First-principles data

compound	space group	case	theory	remark	result
NaLi₂F₃	I4/mmm, tetragonal	-	RPA@r2SCAN	-	formation energy from the elements -3.0 eV/atom
TaMoSi	Cmcm	-	PBEsol	-	density of states within about 0.2 eV of the Fermi energy 0.502 states/eV per atom; arithmetic mean of the Voigt and Reuss shear moduli 97.50 GPa; E_Hill 256.8 GPa; isotropically averaged Drude plasma energy 4.369 eV; directionally averaged resistivity–mean free path product 13.28 10⁻¹⁶ Ω m²; νH 0.317
BaAu₂Sn	R3̄m, rhombohedral	-	r2SCAN	-	mean atomic volume 28 Å3/atom
Hf₃S₂SeTe₃	R3, rhombohedral	-3% equibiaxial strain in (0001)	r2SCAN+D3(BJ)	-	mean atomic volume 26 Å3/atom
ordered Ga₀.₇₅Al₀.₂₅N	P4̄3m, cubic	+1.6% equibiaxial strain in (001)	GFN1-xTB (tight binding)	-	mean atomic volume 13 Å3/atom
CaS₃	Aea2, orthorhombic	-1.5% equibiaxial strain in (001)	HSE06	-	calculated energy band gap 1.9 eV
Ga₃InNAs₃	Pmm2, orthorhombic	-	HSE06	doubtful	calculated energy band gap 0.2 eV
CoNiCuGa2	P3m1	-	HSE06	-	mean atomic volume 13 Å3/atom
paramontroseite VO₂	-	+1.2% equibiaxial strain in (010)	r2SCAN	-	net spin moment 0.3 μ_B/atom
CaLa2Mg	P4mm	on the lattice of CaLa2Zn	HISS	-	density of states within about 0.2 eV of the Fermi energy 1.011 states/eV per atom; ⟨vF⟩ 2.825 10⁵ m/s
ThTeF₂	Pmmn, orthorhombic	uniaxial [001] strain of -0.8%	PBEsol	-	energy difference ΔE with respect to the unstrained lattice 0.280 meV/atom; uniaxial stress (+ tensile, − compressive) -0.595 GPa
CsLi₂SeCl	I4mm, tetragonal	-	PET-OMAD-S (machine-learned potential)	-	arithmetic mean of the Voigt and Reuss shear moduli 12.94 GPa; E_Hill 31.43 GPa; elastic stiffness c11 49.87 GPa; elastic stiffness c12 2.42 GPa; elastic stiffness c13 7.13 GPa; elastic stiffness c33 33.34 GPa
KAlSe2	C2	-	WC	doubtful: it includes the strain energy of another functional's geometry	formation energy from the elements -1.1 eV/atom
Sn₃NO₄F₃	R3, rhombohedral	at a pressure of 2.5 GPa	HSE06	doubtful: two programs disagree under PBEsol	mean atomic volume 16 Å3/atom
AsSeCl	P3m1	+3% biaxial strain in the (0001) plane	HSE06+D3	-	out-of-plane strain normal to (0001) -2.021 %
AgRhCu3	P2/m	-	LDA	-	density of states within about 0.4 eV of the Fermi energy 0.659 states/eV per atom
ordered Sn₀.₅Ge₀.₃Si₀.₂	R3m, rhombohedral	-	r2SCAN	-	lattice constant a 4.295 Å; c-axis length 53.17 Å; volumetric mass density 5.089 g/cm3; avg. NN distance rNN 2.589 Å
Cu₂GeS₂Se	Imm2, orthorhombic	-	LDA	-	density of states within about 0.2 eV of the Fermi energy 0.053 states/eV per atom
HfTiSe₂Te₂	P2/m, monoclinic	uniaxial [010] strain of +1%	optB88-vdW	-	density of states within about 0.2 eV of the Fermi energy 0.284 states/eV per atom; energy difference ΔE with respect to the unstrained lattice 0.552 meV/atom; uniaxial stress (+ tensile, − compressive) 0.612 GPa
BaReF₆	R3̄, rhombohedral	-	r2SCAN+rVV10	-	largest atomic spin magnetic moment 2.578 Bohr magnetons
TlBiF₄	R3̄m, rhombohedral	-	PBEsol	-	formation energy from the elements -2.2 eV/atom
InBNAs	Amm2, orthorhombic	-	HSE06+D3(BJ)	-	calculated smallest direct gap 1.894 eV
Zr₂Mo₃Ir	R3̄m, rhombohedral	applied [112̄0]–[11̄00] shear of +1.5%	PET-MAD-S 1.6 (machine-learned potential)	without LO-TO splitting	highest Γ-point phonon frequency 296 cm^-1
AsTeBr	P6₃mc, hexagonal	-	PBEsol+D3(BJ)	-	directionally averaged hole effective mass (harmonic mean) 0.436 m_0
ScInS₃	R3c, rhombohedral	lattice fixed to that of ScBiS₃	revPBE0	-	calculated smallest direct gap 2.933 eV
MgHgSiGeP₄	I4̄, tetragonal	-	r2SCAN	-	calculated energy band gap 1.7 eV
Al₄PAs₂Sb	I4̄2m, tetragonal	uniaxial [100] strain of +1%	PBEsol	-	lowest q = 0 optical phonon frequency ν_opt (minus sign if imaginary) 84.56 cm^-1; mean phonon thermal conductivity κph at a temperature of 300 K 30.36 W/(m K); lattice thermal conductivity κ⊥ (normal to c) at 300 K 31.39 W/(m K); c-axis lattice thermal conductivity at 300 K 28.29 W/(m K); κl,avg (300 K, no isotope scattering) 30.76 W/(m K)
TlO₃Cl	R3m, rhombohedral	-	B3PW91	-	calculated energy band gap 6.1 eV
HP-Bi₂O₃	P31c, trigonal	+0.8% equibiaxial strain in (0001)	r2SCAN	-	energy difference ΔE with respect to the unstrained lattice 0.719 meV/atom; average in-plane stress (tensile positive) 0.866 GPa
TiTaC2	R3m	-	r2SCAN+rVV10	-	formation energy from the elements -0.7 eV/atom
Ba2Sc2O5	C2/m	-	r2SCAN	-	compression modulus 87 GPa
MgLuPt2Al2	P-3m1	-	mBEEF	-	density of states within about 0.2 eV of the Fermi energy 0.412 states/eV per atom